DFT results

Q: What does LC-ωPBE-D3(BJ)/SMD//B3LYP-D4 give for the aqueous cleavage of the Si-H bond of Si-H on the dimer of a nine-atom cage cut from Si(100) and capped with H (a cluster model of silicon) by HF with H3O⁺ (3 further explicit waters, etchant at 1 mol/L, its parts already together, direct path with no adduct) (remark: this method missed its lab check; the change with temperature is unreliable)?
A: The per-bond log10 TST rate (rate in s⁻¹) for 1 M preassociated etchant at T = 80 °C is -10.1.

Task: estimate the PBE0-D3(BJ)/SMD//B3LYP-D4 result for the rupture of the silicon-silicon bond in SiH(OSiH₃)(SiH₃)-SiH₃ (a molecular model of native oxide on Si) on attack by the HF₂⁻ ion in water (3 further explicit waters, etchant at 1 mol/L, associative path) (remark: this method missed its lab check; the change with temperature is unreliable).
Answer: log₁₀(k_TST/s⁻¹) per bond (80 °C, [etchant] = 1 M) -0.6

Q: What does r2SCAN-D4/SMD//B3LYP-D4 give for the aqueous cleavage of the Ge-H bond of GeH(SiH3)(OH)-H (a cluster model of SiGe) by OH⁻ (3 further explicit waters, etchant at 1 mol/L, associative path) (remark: this method missed its lab check; rough, as its top isn't a saddle; ωB97M-V's barriers for Ge and SiGe are far above those from measured etch rates)?
A: The log₁₀(k_TST/s⁻¹) per bond (25 °C, [etchant] = 1 M) is -2.8.

Q: What does r2SCAN-D4/SMD//B3LYP-D4 give for the aqueous cleavage of the Si-O bond of Si(OH)₂-O in the ring Si(OH)₂O(SiH₂O)₃ (a cluster model of SiO₂) by H₃PO₄ with H₃O⁺ (3 further explicit waters, etchant at 1 mol/L, its parts already together, associative path) (remark: this method missed its lab check; the change with temperature is unreliable)?
A: The per-bond log10 TST rate (rate in s⁻¹) for 1 M preassociated etchant at T = 80 °C is 1.0 and the per-bond log10 TST rate (rate in s⁻¹) for 1 M preassociated etchant at T = 160 °C is 1.0.